First-principles data

Task: estimate the PBEsol ΔSCF on r2SCAN+rVV10 geometries result for a Cl atom (in C3H7Cl2Si; bonded to Si, and to Hf of the surface; one of 2 alike) of the adsorbed product of the step O-H* + Si(nPr)Cl3 → O-Si(nPr)Cl2* + HCl on hydroxylated monoclinic HfO2(-111) surface (2.3 terminal OH/nm², 2.3 bridging OH/nm²) (surface concentration Γ = 0.76 nm⁻²) (remark: its lab check passed, but had no case like this; the product may have lower forms).
Answer: binding energy Eb of the chlorine 2p3/2 level with respect to the vacuum level of the surface without adsorbates (calibrated to one measured line) 203.99 eV

Q: What does r2SCAN on r2SCAN+rVV10 geometries give for a C atom (in C4H11O3Si; bonded to 3 H and C; one of 2 alike) of the adsorbed product of the step O-Si(OEt)3* + H2O → O-Si(OH)(OEt)2* + EtOH (earlier: Si(OEt)4 binds at O-H and loses OEt as EtOH) on α-cristobalite SiO2(101) with 4.9 single silanols per nm² (coverage 0.61 per nm²) (remark: the product may have lower forms)?
A: The ground-state Bader charge of C is 0.03 e, the net Bader charge of the core-ionized carbon atom, core-hole charge included is -1.12 e, the number of electrons gained by the adsorbate on core-hole formation from Bader analysis, which overestimates the charge transfer is 0.05 and the initial-state ΔBE(C 1s) range across like atoms (max − min) is 0.08 eV.

Task: estimate the PBEsol result for the band of the Ga-O stretch of OH bonded to Ga (the higher in wavenumber of 2 such; one mode per cell) on amorphous InGaZnO4 with 6.9 OH per nm² (1.2 nm² cell) (remark: such values missed their lab check in r2SCAN+rVV10; one small patch, and a learned potential made the glass).
Answer: harmonic vibrational wavenumber ν̃ 669 cm^-1

Task: estimate the transition-state theory on HSE06-D3(BJ)//r2SCAN+rVV10 result for the reaction Br* + H* → HBr(g) (recombinative desorption) at two neighbouring rebonded atoms at a step's foot (Si-Br and Si-H) on Si(001)-(2×1) with SB steps having rebonded edges and Cl passivation away from the reaction site (slab model with a 4.73 nm² lateral cell) (remark: r2SCAN+rVV10 missed its lab check on barriers; the products lie above the transition state; the saddle may be that of another motion).
Answer: log10 of the rate constant in s⁻¹ at 400 °C -7.3, log10 of the rate constant in s⁻¹ at 600 °C -2.4, log10 of the rate constant in s⁻¹ at 800 °C 0.7 and log10 of the rate constant in s⁻¹ at 1000 °C 2.8

Q: What does r²SCAN give for interstitial O paired with Al substituting for Mo in Mo [#229] (108-site supercell, pair separation 2.57 Å, 2 common host neighbors, O coordinated by 5 Mo)?
A: The relaxation volume change ΔV_rel on pairing is 0.5 Å^3, the greatest distance moved by a host atom is 0.35 Å, the net Bader charge of aluminum is 1.06 e, the nearest Al–Mo separation is 2.70 Å, the offset Δr(Al) from the lattice site is 0.11 Å and the net Bader charge of oxygen is -1.28 e.

Q: What does HSE06 give for a Si atom (bonded to 4 O at 1.62 to 1.63 Å; 5.8 Å into the amorphous SiO2 from the interface) in a stack of amorphous SiO2 on the (001) surface of β-Ga2O3 (remark: one small model of the interface)?
A: The Si IAO charge (ground state) is 1.83 e.

Task: estimate the harmonic transition-state theory on rev-vdW-DF2 result for the reaction cyclo[C(CCH2)CHCHCHCH]* → cyclo[C(CCH)CHCHCHCH]* + H* on Al/Ir-terminated IrAl(110) (remark: this method missed its lab check on barriers).
Answer: log10 of the forward rate constant in s⁻¹ at 200 °C 6.8, log10 of the forward rate constant in s⁻¹ at 300 °C 7.9, log10 of the forward rate constant in s⁻¹ at 400 °C 8.7, log10 of the reverse reaction rate per site in s⁻¹ at unit coverages and 300 °C 5.3 and log10 of the reactive sticking probability at 300 °C 0.0

Task: estimate the RPBE//rev-vdW-DF2 result for breakdown of CCC(C)CCHCO already adsorbed on ruthenium (10-11) into CHCC(C)CC* and CO*.
Answer: ETS − EIS, with the adsorbed reactant as initial state 0.26 eV